Computed values

crystal & case & method & remark & segregation energy E_seg relative to the slab centre (negative = favourable) [eV per Al] \\
\hline
slab model of the orthorhombic Pca21 HfO2 (001) surface (free-standing, 6 cation layers) & polar axis c, 1×2 cell, with 2 × (OH⁻ added on the positive face and H⁺ added on the negative face), doped with 1 Al for Hf and 1 interstitial H per 52 Å² cell, dopants in the outermost cation layer at the polarization's negative face & r2SCAN+rVV10 & this method missed its lab check & -1.627 \\